First-principles data

Q: What does r2SCAN+rVV10 give for Hg4KNa2Y3 (P4/nmm, tetragonal)?
A: The K0 is 11 GPa.

Task: estimate the DFT-r2SCAN result for AgAsCdS3 (P4322, tetragonal).
Answer: K0 44 GPa

Task: estimate the r2SCAN+rVV10 result for CsN5Zr4 (Cmmm, orthorhombic).
Answer: K0 168 GPa

Task: estimate the DFT-r2SCAN result for Ta2Si3As (P3112).
Answer: K0 180 GPa

Q: What does DFT-r2SCAN give for Mn3Mo2N6Ni (R-3m, rhombohedral)?
A: The K0 is 242 GPa.

Q: What does DFT-r2SCAN give for CaIn4Ir (Pmma, orthorhombic)?
A: The K0 is 73 GPa.

Q: What does DFT-r2SCAN give for Gd8O32Ta7W (C2, monoclinic)?
A: The K0 is 160 GPa.

Task: estimate the r2SCAN+rVV10 result for AsCs3Sb2Te6Y6 (P-31m, trigonal).
Answer: K0 40 GPa

Task: estimate the DFT-PBEsol result for Al4CaCo2La (P21/m, monoclinic).
Answer: K0 71 GPa

Q: What does DFT-r2SCAN give for Cu3MnSb2 (P4mm, tetragonal)?
A: The K0 is 85 GPa.

Task: estimate the r2SCAN+U result for molybdite (molybdic oxide).
Answer: K0 74 GPa

Q: What does DFT-r2SCAN give for GdAg15Al7[BO3(OH)](BO4)7 (P1)?
A: The K0 is 136 GPa.